orthorhombic TaNiB2 [Pnma], positive charge carriers (holes) / HSE06 + SOC / highest power factor normalised by the relaxation time at room temperature: 0.69 ×10¹⁰ W/(m K² s) / highest power factor normalised by the relaxation time at 600 K: 2.8 ×10¹⁰ W/(m K² s) / highest power factor normalised by the relaxation time at 900 K: 4.3 ×10¹⁰ W/(m K² s)
orthorhombic Mg6Sn2Si [Immm], conduction-band electrons / HSE06 + SOC / maximum S²σ/τ at room temperature for abs(S) ≥ 100 μV/K: 27 ×10¹⁰ W/(m K² s)
monoclinic K2Cu2ThS4 [C2/m], conduction-band electrons / HSE06 + SOC / highest power factor normalised by the relaxation time at room temperature: 8.0 ×10¹⁰ W/(m K² s) / highest power factor normalised by the relaxation time at 600 K: 15 ×10¹⁰ W/(m K² s) / highest power factor normalised by the relaxation time at 900 K: 22 ×10¹⁰ W/(m K² s)
cubic antiperovskite Mg3AsN, positive charge carriers (holes) / HSE06 + SOC / maximum S²σ/τ at room temperature for abs(S) ≥ 100 μV/K: 4.9 ×10¹⁰ W/(m K² s) / maximum S²σ/τ at 600 K for abs(S) ≥ 100 μV/K: 20 ×10¹⁰ W/(m K² s)
trigonal Li3PrSb2 [P-3m1], conduction-band electrons / hybrid DFT (HSE06) / highest power factor normalised by the relaxation time at room temperature: 9.9 ×10¹⁰ W/(m K² s) / highest power factor normalised by the relaxation time at 600 K: 31 ×10¹⁰ W/(m K² s) / highest power factor normalised by the relaxation time at 900 K: 61 ×10¹⁰ W/(m K² s)
rhombohedral KTbS2 [R-3m], conduction-band electrons / r2SCAN + SOC / highest power factor normalised by the relaxation time at room temperature: 12 ×10¹⁰ W/(m K² s) / highest power factor normalised by the relaxation time at 600 K: 34 ×10¹⁰ W/(m K² s) / highest power factor normalised by the relaxation time at 900 K: 62 ×10¹⁰ W/(m K² s)
hexagonal CaCdSn [P-62m], positive charge carriers (holes) / HSE06 + SOC / highest power factor normalised by the relaxation time at room temperature: 2.6 ×10¹⁰ W/(m K² s) / highest power factor normalised by the relaxation time at 600 K: 8.3 ×10¹⁰ W/(m K² s) / highest power factor normalised by the relaxation time at 900 K: 18 ×10¹⁰ W/(m K² s)
trigonal Sc2AlF9 [P-3m1], positive charge carriers (holes) / r2SCAN + SOC / highest power factor normalised by the relaxation time at room temperature: 34 ×10¹⁰ W/(m K² s) / highest power factor normalised by the relaxation time at 600 K: 44 ×10¹⁰ W/(m K² s) / highest power factor normalised by the relaxation time at 900 K: 48 ×10¹⁰ W/(m K² s)
monoclinic Bi3ScSe6 [P2_1/m], conduction-band electrons / r2SCAN + SOC (remark: The undoped crystal's own electrons and holes change the coefficient by 10 μV/K or more up to 10¹⁹ per cm³ at 600 K and up to 10¹⁹ at 900 K, and the second set's often at heavier doping and lower temperature too. Those values hang on the gap, and on giving electrons and holes the same relaxation time. r2SCAN usually makes a gap too narrow. HSE06 gives these bands a gap of 0.56 eV) / highest power factor normalised by the relaxation time at room temperature: 6.9 ×10¹⁰ W/(m K² s) / highest power factor normalised by the relaxation time at 600 K: 11 ×10¹⁰ W/(m K² s) / highest power factor normalised by the relaxation time at 900 K: 12 ×10¹⁰ W/(m K² s)
triclinic Sn2GeF6 [P-1], conduction-band electrons / r2SCAN + SOC / maximum S²σ/τ at room temperature for abs(S) ≥ 100 μV/K: 7.2 ×10¹⁰ W/(m K² s)
PbO [Pnma], electrons / r2SCAN + SOC / highest power factor normalised by the relaxation time at room temperature: 9.5 ×10¹⁰ W/(m K² s) / highest power factor normalised by the relaxation time at 600 K: 28 ×10¹⁰ W/(m K² s) / highest power factor normalised by the relaxation time at 900 K: 49 ×10¹⁰ W/(m K² s)
monoclinic AsTeSe [C2/m], conduction-band electrons / HSE06 + SOC / maximum S²σ/τ at room temperature for abs(S) ≥ 100 μV/K: 15 ×10¹⁰ W/(m K² s)